{"formula": "clean Ru(0001)", "case": "surface Ru atom (bonded to H and 9 Ru, and to C of the adsorbate; level with the adsorbate-free surface's top heavy atom; one of 3 alike) beside reacted GaEt3 (split into C2H5Ga (on Ru) and 2 × C2H5 (on Ru)), coverage 0.99 per nm²", "xc": "r²SCAN on r²SCAN+rVV10 geometries", "remark": "other products may be lower", "Bader atomic charge q(Ru) in the electronic ground state [e]": 0.05, "net Bader charge of the core-ionized ruthenium atom, core-hole charge included [e]": -0.23, "initial-state ΔBE(Ru 3d5/2) range across like atoms (max − min) [eV]": 0.12}